Computed values

hybrid DFT (HSE06) gives MgSn3 (Pm-3m) a volume per atom of 25 Å3/atom.
DFT (PBEsol) predicts that LuAlB2O6 (R-3) has a volume per atom of 9 Å3/atom.